First-principles data

Calculations on Ag2YLa [#123] with r²SCAN yield a mass density of 7.18 g/cm³, a formation energy ΔEcp relative to the most competing phases of 6 meV per atom, an atomization energy per atom of 3.74 eV/atom and a density of states at the Fermi level of 0.69 per eV per atom. Calculations on α-ZnCl2 with r²SCAN+rVV10 yield a mass density of 3.14 g/cm³, a formation energy ΔEcp relative to the most competing phases of -737 meV per atom and an atomization energy per atom of 2.86 eV/atom. Experiment gives ZnCl2 (I-42d) a density of 2.91 g/cm³ (α). Experiment gives ZnCl2 (phase not stated) a cohesive energy of 789.14 kJ/mol (atomisation enthalpy at 298 K). Calculations on Pb3PdCa3Li2 [#187] with r²SCAN yield a mass density of 6.40 g/cm³, a formation energy ΔEcp relative to the most competing phases of 14 meV per atom, an atomization energy per atom of 3.06 eV/atom and a density of states at the Fermi level of 0.29 per eV per atom. Calculations on PbBi2O6Te [#36] with r²SCAN yield a mass density of 8.76 g/cm³ and an atomization energy per atom of 3.91 eV/atom. With r²SCAN, we obtain for cubic perovskite CdTlF3 a mass density of 7.24 g/cm³, a formation energy ΔEcp relative to the most competing phases of 8 meV per atom and an atomization energy per atom of 3.41 eV/atom. Measurements on CdTlF3 (Pm-3m) find a density of 7.309 g/cm³ (perovskite (cubic), 298 K, X-ray). Calculations on XeO2F2 [#63] with r²SCAN+rVV10 yield a mass density of 4.28 g/cm³, a formation energy ΔEcp relative to the most competing phases of 522 meV per atom and an atomization energy per atom of 1.42 eV/atom. Measurements on XeO2F2 (orthorhombic, Pbcm) find a density of 4.1 g/cm³ (298 K). Calculations on AlGaLi2O4 [#4] with r²SCAN+rVV10 yield a mass density of 3.53 g/cm³, a formation energy ΔEcp relative to the most competing phases of 13 meV per atom and an atomization energy per atom of 5.30 eV/atom. With GGA-PBEsol, we obtain for AuGa2Al3 [Cmcm] a mass density of 6.49 g/cm³ and a density of states at the Fermi level of 0.31 per eV per atom. With r²SCAN, we obtain for Sr3O2CN2 [#164] a mass density of 4.12 g/cm³, a formation energy ΔEcp relative to the most competing phases of 26 meV per atom and an atomization energy per atom of 5.49 eV/atom. Calculations on AlZnAg [#40] with r²SCAN yield a mass density of 7.07 g/cm³, a formation energy ΔEcp relative to the most competing phases of 26 meV per atom, an atomization energy per atom of 2.66 eV/atom and a density of states at the Fermi level of 0.12 per eV per atom. Calculations on CaBr2 [#166] with r²SCAN+rVV10 yield a mass density of 3.44 g/cm³, a formation energy ΔEcp relative to the most competing phases of -858 meV per atom and an atomization energy per atom of 4.02 eV/atom. In the lab, CaBr2 (Pnnm) shows a density of 3.38 g/cm³ (298 K) and a cohesive energy of 3.76 eV per atom (heats of formation). Calculations on Zr3Ge [Cmcm] with GGA-PBEsol yield a mass density of 7.00 g/cm³ and a density of states at the Fermi level of 1.09 per eV per atom. With r²SCAN+D4, we obtain for Bi2YO3Cl3 [#11] a mass density of 6.63 g/cm³ and a formation energy ΔEcp relative to the most competing phases of 3 meV per atom. With r²SCAN+rVV10, we obtain for h-RuZrAs a mass density of 9.09 g/cm³, a formation energy ΔEcp relative to the most competing phases of 6 meV per atom, an atomization energy per atom of 6.21 eV/atom and a density of states at the Fermi level of 0.78 per eV per atom. With GGA-PBEsol, we obtain for MgTi2RuH4 [P4/mmm] a mass density of 5.11 g/cm³ and a density of states at the Fermi level of 0.19 per eV per atom. With r²SCAN, we obtain for NbZrCAs [#164] a mass density of 7.34 g/cm³, a formation energy ΔEcp relative to the most competing phases of 16 meV per atom, an atomization energy per atom of 6.62 eV/atom and a density of states at the Fermi level of 0.18 per eV per atom. With r²SCAN, we obtain for Ga3V [#139] a mass density of 7.51 g/cm³, an atomization energy per atom of 3.49 eV/atom and a density of states at the Fermi level of 0.186 per eV per atom. Calculations on Cu3Al [Pmmn] with r²SCAN yield a mass density of 7.50 g/cm³, a formation energy ΔEcp relative to the most competing phases of -2 meV per atom, an atomization energy per atom of 4.02 eV/atom and a density of states at the Fermi level of 0.32 per eV per atom. Calculations on NbAs2 [#12] with r²SCAN+rVV10 yield a mass density of 7.44 g/cm³, a formation energy ΔEcp relative to the most competing phases of -90 meV per atom, an atomization energy per atom of 4.93 eV/atom and a density of states at the Fermi level of 0.07 per eV per atom. Experimentally, it has a density of 7.41 g/cm³ (monoclinic). Calculations on NiSrP [#194] with r²SCAN yield a mass density of 4.95 g/cm³, a formation energy ΔEcp relative to the most competing phases of 52 meV per atom, an atomization energy per atom of 4.23 eV/atom and a density of states at the Fermi level of 0.56 per eV per atom. With r²SCAN, we obtain for YLiSi [#189] a mass density of 3.40 g/cm³, an atomization energy per atom of 4.12 eV/atom and a density of states at the Fermi level of 0.056 per eV per atom. With r²SCAN, we obtain for K2AuH3 [C2/c] a mass density of 3.87 g/cm³, a formation energy ΔEcp relative to the most competing phases of 27 meV per atom and an atomization energy per atom of 2.28 eV/atom. With r²SCAN, we obtain for CuNaH3 [#221] a mass density of 3.58 g/cm³, a formation energy ΔEcp relative to the most competing phases of 54 meV per atom, an atomization energy per atom of 2.48 eV/atom and a density of states at the Fermi level of 0.11 per eV per atom. Calculations on MnP-type WP [Pnma] (no spin) with r²SCAN yield a mass density of 12.27 g/cm³, an atomization energy per atom of 6.07 eV/atom and a density of states at the Fermi level of 0.37 per eV per atom. As measured, WP (Pnma) has a density of 12.365 g/cm³ (X-ray). With r²SCAN, we obtain for MgHfBi [I4/mmm] a mass density of 9.43 g/cm³, a formation energy ΔEcp relative to the most competing phases of 34 meV per atom, an atomization energy per atom of 3.73 eV/atom and a density of states at the Fermi level of 0.43 per eV per atom. With r²SCAN, we obtain for KNO3 [Pmmn] a mass density of 2.47 g/cm³, a formation energy ΔEcp relative to the most competing phases of 10 meV per atom and an atomization energy per atom of 3.88 eV/atom. In the lab, KNO3 (Pnma) shows a cohesive energy of 1804.1 kJ/mol (enthalpy of atomisation at 298.15 K). In the lab, KNO3 (orthorhombic, Pnma) shows a density of 2.109 g/cm³ (289 K). Calculations on SrVO6P [#5] with r²SCAN yield a mass density of 3.68 g/cm³ and an atomization energy per atom of 5.75 eV/atom. Calculations on K2NiF4-type SnBa2O4 with r²SCAN+rVV10 yield a mass density of 6.68 g/cm³, a formation energy ΔEcp relative to the most competing phases of -28 meV per atom and an atomization energy per atom of 5.46 eV/atom. Measurements on SnBa2O4 (I4/mmm) find a density of 6.4 g/cm³ (nanostructure, experimental, nanocrystalline powder, hydrostatic in toluene). Calculations on RuAsP [#31] with vdW-DF3-opt2 yield a mass density of 7.28 g/cm³. In the lab, RuAsP (loellingite, Pnnm) shows a density of 7.41 g/cm³ (298 K). With r²SCAN, we obtain for CdLi2SiO4 [#31] a mass density of 4.15 g/cm³, a formation energy ΔEcp relative to the most competing phases of -26 meV per atom and an atomization energy per atom of 4.92 eV/atom. Calculations on SrBe2Si2 [I4/mmm] with GGA-PBEsol yield a mass density of 3.40 g/cm³ and a density of states at the Fermi level of 0.21 per eV per atom. With r²SCAN, we obtain for ThScN2 [#166] a mass density of 8.80 g/cm³, a formation energy ΔEcp relative to the most competing phases of 155 meV per atom, an atomization energy per atom of 6.68 eV/atom and a density of states at the Fermi level of 0.27 per eV per atom.